{"formula": "Al", "sg": "Fm-3m, #225", "case": "H in an interstitial position (H_{i}), minimum-energy configuration, H uptake from H2 gas", "xc": "PBEsol on rescaled r2SCAN geometries", "solution energy (without zero-point energy) [eV]": 0.67, "solution energy (with zero-point energy from r2SCAN) [eV]": 0.71}
{"formula": "organosilicate glass (SiCOH) with CH2 as a quarter of its bridges (modelled as Si32C16O48H32)", "case": "one HCl molecule, at one cell's lowest site, centred 2.61 Å from the nearest atom of the undisturbed glass, closest contact H to O 2.00 Å", "xc": "rev-vdW-DF2 on r2SCAN+rVV10 geometries", "remark": "not checked against measurements; the glass is a bond-switching model", "solution energy (from the free gas, negative if bound) [eV]": -0.45}
{"formula": "organosilica glass (SiCOH) with Si:CH3 = 3:2 (model composition Si27C18O45H54)", "case": "one H2O molecule, lowest-energy site in one cell, centered 2.23 Å from the nearest atom of the pristine glass, shortest contact H–O 1.88 Å", "xc": "r2SCAN+rVV10", "remark": "not checked against measurements; the glass is a bond-switching model", "solution energy (from the free gas, negative if bound) [eV]": -0.52, "zero-point correction to the solution energy [eV]": 0.10}
{"formula": "RhAl", "sg": "Pm-3m", "case": "H trapped at a vacancy of Al, H next to 2 Rh and 1 Al, including the vacancy's formation, H taken from H2 gas, removed Al referred to the pure element", "xc": "DFT (r2SCAN)", "remark": "not checked against measurements", "solution energy (without zero-point energy) [eV]": 2.49, "solution energy (with zero-point energy) [eV]": 2.52}
{"formula": "a-SiBCN (8 at.% H, Si28B24N54C8H10 supercell)", "case": "one He atom, lowest-energy site in one cell, centered 3.03 Å from the nearest atom of the pristine glass, shortest contact He–H 3.03 Å", "xc": "PBE0-D3(BJ) on r2SCAN+rVV10 geometries", "remark": "not checked against measurements; the glass is a bond-switching model", "solution energy (from the free gas, negative if bound) [eV]": -0.05}
{"formula": "Ga dissolved interstitially in a-SiCN:H with 39% H", "case": "q = +2, midgap Fermi level, mean over the most stable site in each supercell", "xc": "PBEsol on r2SCAN geometries", "remark": "not checked against measurements; the glass is a bond-switching model; charge or spin leaves the guest in some cells", "solution energy (against bulk Ga) [eV]": 3.73, "solution energy (against a free Ga atom) [eV]": 0.66}
{"formula": "Ru dissolved interstitially in a-SiCN:H with 21% H", "case": "q = -1, midgap Fermi level, mean over the most stable site in each supercell", "xc": "PBEsol on r2SCAN geometries", "remark": "not checked against measurements; the glass is a bond-switching model; the guest binds to a flaw of the glass in some cells; the glass settled further in some cells; this method may prefer other sites", "solution energy (against bulk Ru) [eV]": 1.00, "solution energy (against a free Ru atom) [eV]": -6.76}
{"formula": "non-crystalline Ta2O5", "case": "one He atom, lowest-energy site in one cell, centered 2.62 Å from the nearest atom of the pristine glass, shortest contact He–O 2.65 Å", "xc": "r2SCAN+rVV10", "remark": "not checked against measurements; a learned potential made the glass", "solution energy (from the free gas, negative if bound) [eV]": -0.02, "zero-point correction to the solution energy [eV]": 0.03}
{"formula": "TiN", "sg": "Fm-3m", "case": "Zn on N's site", "xc": "optB86b-vdW on r2SCAN geometries", "remark": "not checked against measurements", "solution energy (against bulk Zn and N2) [eV]": 7.06}
{"formula": "Ag", "sg": "Fm-3m, #225", "case": "O trapped at a vacancy, O coordinated by 4 Ag, vacancy formation energy included, O referenced to gas-phase O2", "xc": "RPBE on rescaled r2SCAN geometries", "remark": "not checked against measurements", "solution energy (without zero-point energy) [eV]": 0.79, "solution energy (with zero-point energy from r2SCAN) [eV]": 0.78}
{"formula": "W2N", "sg": "I41/amd", "case": "Al on W's site", "xc": "optB86b-vdW on r2SCAN geometries", "remark": "not checked against measurements; the host's order may not be its lowest", "solution energy (against bulk Al and bulk W) [eV]": -0.56}
{"formula": "Zr", "sg": "P63/mmc", "case": "Si on Zr's site", "xc": "RPBE on r2SCAN geometries", "remark": "not checked against measurements", "solution energy (against bulk Si) [eV]": -0.88}
{"formula": "C1 W1", "sg": "P-6m2, #187", "case": "substitutional Si on the C site (Si_{C}), rich conditions defined by equilibrium with the elemental solids or by vacancy formation energies falling to zero, other intermetallic or compound phases disregarded", "xc": "PBEsol on r2SCAN geometries", "remark": "not checked against measurements", "solution energy (W-rich, Si from bulk Si) [eV]": 2.96, "solution energy (C-rich, Si from bulk Si) [eV]": 3.45}
{"formula": "Al3 Sc1", "sg": "Pm-3m, #221", "case": "B trapped at a vacancy of Al, B with 4 Al and 4 Sc neighbors, incl. vacancy formation, μ_B from α-rhombohedral B, μ_Al from pure Al", "xc": "r2SCAN+rVV10 on rescaled r2SCAN geometries", "remark": "not checked against measurements", "solution energy (without zero-point energy) [eV]": 2.30}
{"formula": "FSG (SiOF) with 7 at.% F (modeled as Si36F8O68)", "case": "one Ar atom, lowest-energy site in one cell, centered 3.35 Å from the nearest atom of the pristine glass, shortest contact Ar–O 3.36 Å", "xc": "rev-vdW-DF2 on r2SCAN+rVV10 geometries", "remark": "not checked against measurements; the glass is a bond-switching model", "solution energy (from the free gas, negative if bound) [eV]": -0.24}
{"formula": "interstitial Ga in amorphous WN", "case": "relaxation started from the biggest holes in the network, averaged over sites", "xc": "PBEsol on r2SCAN geometries", "remark": "not checked against measurements; a learned potential made the glass; the glass settled further at some sites", "solution energy (against bulk Ga) [eV]": 0.44}
{"formula": "NiSi", "sg": "Pnma", "case": "W on Ni's site", "xc": "RPBE on r2SCAN geometries", "remark": "not checked against measurements", "solution energy (against bulk W and bulk Ni) [eV]": 1.81}
{"formula": "interstitial Al in amorphous ZnSnO3", "case": "q = +3, midgap Fermi level, mean over the most stable site in each supercell", "xc": "DFT (r2SCAN)", "remark": "not checked against measurements; a learned potential made the glass", "solution energy (against bulk Al) [eV]": -6.45, "solution energy (against a free Al atom) [eV]": -10.03}
{"formula": "extra Ga atom in amorphous fluorosilicate glass (SiOF) with 7% F", "case": "q = +2, midgap Fermi level, mean over the most stable site in each supercell", "xc": "r2SCAN+rVV10 on r2SCAN geometries", "remark": "not checked against measurements; the glass is a bond-switching model", "solution energy (against bulk Ga) [eV]": 4.21, "solution energy (against a free Ga atom) [eV]": 1.18}
{"formula": "normal-density SiO2 continuous random network generated by bond switching", "case": "one Kr atom, lowest-energy site in one cell, centered 3.2 Å from the nearest atom of the pristine glass, shortest contact Kr–O 3.24 Å", "xc": "rev-vdW-DF2 on r2SCAN+rVV10 geometries", "remark": "not checked against measurements; the glass is a bond-switching model", "solution energy (from the free gas, negative if bound) [eV]": -0.25}
{"formula": "Cu", "sg": "Fm-3m, #225", "case": "P in an interstitial position (P_{i}), minimum-energy position, P with 6-fold Cu coordination, matrix Cu forced off lattice sites, for PH3 decomposing to dissolved P and free H2", "xc": "DFT (r2SCAN)", "remark": "not checked against measurements", "solution energy (without zero-point energy) [eV]": 2.40, "solution energy (with zero-point energy) [eV]": 2.23}
{"formula": "Nb2N", "sg": "P-31m", "case": "Cu on Nb's site", "xc": "RPBE on r2SCAN geometries", "remark": "not checked against measurements", "solution energy (against bulk Cu and bulk Nb) [eV]": 2.45}
{"formula": "Al2 Cu1", "sg": "I4/mcm, #140", "case": "substitutional Ni on the Cu site (Ni_{Cu})", "xc": "RPBE on r2SCAN geometries", "remark": "not checked against measurements", "solution energy (against bulk Ni and bulk Cu) [eV]": -0.88}
{"formula": "N1 Ta2", "sg": "P-31m, #162", "case": "Cl trapped at a vacancy of Ta, Cl coordinated by 5 Ta and 4 N, vacancy formation energy included, Cl from HCl releasing H2, removed Ta referenced to elemental Ta", "xc": "r2SCAN+rVV10 on rescaled r2SCAN geometries", "remark": "not checked against measurements", "solution energy (without zero-point energy) [eV]": 3.88, "solution energy (with zero-point energy from r2SCAN) [eV]": 3.88}